1. alpha-BeI2 (Ibam), B substituting for Be, 25% B: r2SCAN+D3(BJ) highest spin moment of any atom 0.130 μB
2. TiGa3O6 (R3): r2SCAN meta-GGA highest spin moment of any atom 0.871 μB
3. ZnNi3O4 (No. 166): r2SCAN meta-GGA highest spin moment of any atom 1.569 μB
4. tolbachite (CuCl2) (C2/m), sheet, 3 layers: PBE+D3(BJ) highest spin moment of any atom 0.498 μB
5. ordered LiTa0.5Nb0.5O3 (No. 146), Mo replacing Ta, 1-in-4 replacement: r2SCAN+rVV10 highest spin moment of any atom 0.702 μB
6. ScBi2FeO6 (No. 146): PBE+U (remark: not the ground state) highest spin moment of any atom 4.346 μB
7. Eu3Ni4In4 (No. 217): DFT (PBEsol) highest spin moment of any atom 6.563 μB
8. MnBi2Te4 (No. 166), 2D slab, N = 2 layers: vdW-DF-cx highest spin moment of any atom 4.333 μB
9. VMoO5 (No. 85), 2D slab, N = 2 layers: r2SCAN+rVV10 highest spin moment of any atom 0.652 μB
10. CeLaH4 (R-3m): DFT (PBEsol) highest spin moment of any atom 0.726 μB
11. Gd2Bi4O8ICl (I4/mmm): DFT (PBEsol) highest spin moment of any atom 6.776 μB, mixing energy relative to GdBi2O4I and GdBi2O4Cl in the P4/mmm structure 7.713 meV per atom
12. CrF2 (P21/c), (001) surface, 7.1 Å film: r2SCAN meta-GGA highest spin moment of any atom 3.806 μB